| Compound | Space group | System | Theory | Remark | Result |
|---|---|---|---|---|---|
| BaMgIrAl2 | P4/mmm | 193Ir Mössbauer spectrum | r2SCAN | - | quadrupole splitting (Ir) 0.68 mm/s; field gradient Vzz (Ir) 4.42 ×10²¹ V/m²; field gradient's asymmetry (Ir) 0.00 |
| Zr2N2Se | P63/mmc, #194 | Nb_Zr, in the growth environment that most promotes this defect | r2SCAN with HSE06 band edges | further charges may be stable | formation energy with Fermi level in mid gap -0.12 eV |
| V3Cr3Mn2 | Pmmm, #47 | - | r2SCAN + SOC | - | magnetic anisotropy constant 0.018 MJ/m³; magnetic anisotropy energy 0.0015 meV per magnetic atom |
| YInSe2 | R-3m, #166 | mobile electrons | HSE06 + SOC | - | Seebeck coefficient at 600 K (doping 1e+18 per cm³) -731 μV/K; Seebeck coefficient at 600 K (doping 1e+19 per cm³) -533 μV/K; Seebeck coefficient at 600 K (doping 1e+20 per cm³) -337 μV/K; Seebeck coefficient at 600 K (doping 1e+21 per cm³) -154 μV/K |
| BaCa2Ga | P4/mmm, #123 | - | r2SCAN | - | field gradient Vzz (Ba) -10.1 ×10²¹ V/m²; quadrupole coupling size (Ba) 57.9 MHz; highest NQR line (Ba) 29.0 MHz; field gradient Vzz (Ca) 0.33 ×10²¹ V/m²; quadrupole coupling size (Ca) 0.323 MHz; highest NQR line (Ca) 0.069 MHz |
| Y2Pt2Au | P4/mbm, #127 | 197Au Mössbauer spectrum | r2SCAN | - | quadrupole splitting (Au) 2.94 mm/s; field gradient Vzz (Au) 27.7 ×10²¹ V/m²; field gradient's asymmetry (Au) 0.00 |
| SrNi3 | R-3m, #166 | - | r2SCAN | - | mean field temperature 146 K; Curie Weiss temperature 143 K |
| BaAlSi5O2N7 | P1, #1 | - | r2SCAN | - | hole polaron mass 7.6 m_e |
| In3AsS3 | Cm | - | r2SCAN+rVV10 | - | vibrational free energy (200 K) 5 meV/atom |
| KNa2HgF8 | P2/m, #10 | - | r2SCAN | - | electron density of states mass 33 m_e; effective density of conduction states at 300 K 4.8e+21 per cm³; distance to the next conduction band of its spin 0.02 eV; hole density of states mass 28 m_e; effective density of valence states at 300 K 3.7e+21 per cm³; distance to the next valence band of its spin 0.03 eV |
| CaIrZn3 | P4/nmm, #129 | - | r2SCAN | - | field gradient Vzz (Ir) -13.0 ×10²¹ V/m²; field gradient's asymmetry (Ir) 0.00 |
| Fe6Co | R-3, #148 | - | r2SCAN | - | elastic constant (C15) -29.1 GPa |